First-principles data

At the r²SCAN+rVV10 level, Nb2VS4 in Pbcn shows a bulk modulus of 105 GPa.